Calculated properties

crystal	system	functional	remark	result
bare Ru(0001) surface	reaction C5H9O2* + H2 → tBuCOOH + H* at a full inhibitor layer of pivalic acid (bound by tBuCOOH → C5H9O2* + ½ H2; 3.8 per nm²), 1.57 nm² surface unit cell	rev-vdW-DF2//r2SCAN+rVV10	r2SCAN+rVV10 missed its lab check on layers' densities and losses	transition-state energy (relative to the separated reactants) 0.19 eV; reaction energy (from the separated reactants to the adsorbed products) -0.24 eV; reaction energy (from the separated reactants to the separated products) 0.61 eV; desorption energy of the gaseous product 0.84 eV
a-HfO2 with an OH site density of 6.7 sites/nm²	reaction Hf(NMe2)4 → HfC8H24N4(H)* (in which the surface's O-H bond parts, with what it took from the surface in brackets; Hf(NMe2)4 = tetrakis(dimethylamido)hafnium) at a full inhibitor layer of 1-octanethiol (bound by OctSH + OH* → C8H17S* + H2O; 4.2 per nm²), less one molecule per cell,, 1.19 nm² surface unit cell	rev-vdW-DF2//r2SCAN+rVV10	not checked against measurements; from a constrained structure, not a true saddle; one patch of a glass that a learned potential made; the top may be a constrained point on the way into the layer	transition-state energy (relative to the separated reactants) 0.13 eV; activation barrier (from the adsorbed state) 0.82 eV
(101) surface of α-cristobalite SiO2 with 4.9 single Si-OH groups per nm²	reaction O-[C3H9Si]* + MoCl5 → O-MoCl4* + [C3H9Si]Cl at a full inhibitor layer of (dimethylamino)trimethylsilane (bound by SiMe3(NMe2) + H* → SiC3H9* + C2H7N; 2.5 per nm²), 1.63 nm² surface unit cell	r2SCAN+rVV10	not checked against measurements; a higher saddle may lie on the way	transition-state energy (relative to the separated reactants) 2.61 eV; activation barrier (from the adsorbed state) 3.09 eV
bare Cu(111) surface	reaction [C2H3O2]* + Ru(chd)(CO)3 → [C2H3O2]Ru(chd)(CO)2* + CO (Ru(chd)(CO)3 = tricarbonyl(1,3-cyclohexadiene)ruthenium) at a full inhibitor layer of acetic acid (bound by AcOH → C2H3O2* + ½ H2; 6.7 per nm²), less one molecule per cell,, 1.48 nm² surface unit cell	optB88-vdW//r2SCAN+rVV10	not checked against measurements; an unconfirmed saddle	transition-state energy (relative to the separated reactants) 1.23 eV; activation barrier (from the adsorbed state) 2.02 eV
bare TiN(100)	reaction [C6H5N]H* + Mn(iPr-amd)2 → [C6H5N]Mn(iPr-amd)* + HiPr-amd (Mn(iPr-amd)2 = bis(N,N'-diisopropylacetamidinato)manganese) at a full inhibitor layer of aniline (bound by aniline → C6H6N* + ½ H2; 4.5 per nm²), less one molecule per cell,, 1.78 nm² cell	rev-vdW-DF2//r2SCAN+rVV10	not checked against measurements; a higher saddle may lie on the way; an unconfirmed saddle	transition-state energy (relative to the separated reactants) 2.34 eV; activation barrier (from the adsorbed state) 3.12 eV
bare Ir(111) surface	reaction [C4H9S]* + HfCl4 → Cl* + [C4H9S]HfCl3 at a full inhibitor layer of butanethiol (bound by BuSH → C4H9S* + ½ H2; 5.7 per nm²), 1.59 nm² surface unit cell	rev-vdW-DF2//r2SCAN+rVV10	not checked against measurements; the top may be a constrained point on the way into the layer	transition-state energy (relative to the separated reactants) 2.80 eV
amorphous Al2O3 with 7.2 OH per nm²	reaction O-[C6H12BO2]* + MoCl5 → O-MoCl4* + [C6H12BO2]Cl at a full inhibitor layer of pinacolborane (bound by HBpin + H* → BC6H12O2* + H2; 2.7 per nm²), less one molecule per cell,, 1.11 nm² cell	optB88-vdW//r2SCAN+rVV10	not checked against measurements; an unconfirmed saddle; one patch of a glass that a learned potential made; the slab has a lower form	transition-state energy (relative to the separated reactants) -0.42 eV; activation barrier (from the adsorbed state) 0.98 eV
(110)-oriented W with a (2×1) superstructure of O in threefold hollows (one O per two surface W atoms)	reaction [C6H6N]* + MoO2Cl2 → Cl* + [C6H6N]MoO2Cl at a full inhibitor layer of aniline (bound by aniline → C6H6N* + ½ H2; 3.5 per nm²), 1.70 nm² surface unit cell	rev-vdW-DF2//r2SCAN+rVV10	not checked against measurements; an unconfirmed saddle	transition-state energy (relative to the separated reactants) 1.33 eV; activation barrier (from the adsorbed state) 1.66 eV
bare Mo(110) surface	reaction Ru(cymene)(chd) → Ru(cymene)* + chd* (Ru(cymene)(chd) = (1,3-cyclohexadiene)(p-cymene)ruthenium), 1.12 nm² surface unit cell	r2SCAN+rVV10	this method missed its lab check on barriers; a higher saddle may lie on the way; crowded by its periodic images	transition-state energy (relative to the separated reactants) -3.32 eV
silicon (100)-(2×1) surface in which every dimer carries one OH group and one hydrogen atom (OH always on the same side of the row)	reaction O-H* + MoCl5 → O-MoCl4* + HCl, 1.18 nm² surface unit cell	r2SCAN+rVV10	this method missed its lab check on barriers; other bonds change too	transition-state energy (relative to the separated reactants) -0.88 eV
hydroxylated (0001) face of hexagonal wurtzite ZnO with OH in bridging positions at 5.6 groups per nm²	reaction Hf(NMe2)4 → Hf(NMe2)3* + NMe2* (Hf(NMe2)4 = tetrakis(dimethylamido)hafnium) at a full inhibitor layer of aniline (bound by aniline + OH* → C6H6N* + H2O; 4.9 per nm²), 1.44 nm² surface unit cell	HSE06-D3(BJ)//r2SCAN+rVV10	not checked against measurements; from a constrained structure, not a true saddle; the polar slab has an unscreened field	transition-state energy (relative to the separated reactants) 7.37 eV; activation barrier (from the adsorbed state) 8.08 eV; shift of the transition-state energy by the inhibitor (inhibited less uninhibited surface, each at its best site) 10.44 eV